Simulation summary

Pt6SnPb [P4/mmm] was studied in PET-OMAD-S (machine-learned potential), where its ΔH_mix relative to Pt3Sn (Pm-3m) and Pt3Pb (Pm-3m) equals 0.410 meV atom⁻¹.